First-principles data

Formula; Symmetry; Method; Mean atomic volume [Å³ per atom]
CoNi3Si2; No. 11; r2SCAN; 10.6
Cu5O4; No. 2; HSE06; 11.1
Sr3NiO4; No. 59; r2SCAN+U; 14.9
CrNb3Se8; No. 160; r2SCAN+rVV10; 22.0